{"compound": "tetragonal Ba2 O6 Sn1 Ti1", "space_group": "#123", "system": "-1% biaxial strain in the (001) plane", "method": "rigid-ion Morse (force field)", "strain energy [meV atom⁻¹]": 2.210, "mean in-plane normal stress in the tension-positive convention [GPa]": -2.679}
{"compound": "hexagonal Ba3 Ga1 O7 P1", "space_group": "#186", "method": "DFT (r2SCAN)", "formation energy per atom [eV/atom]": -2.8}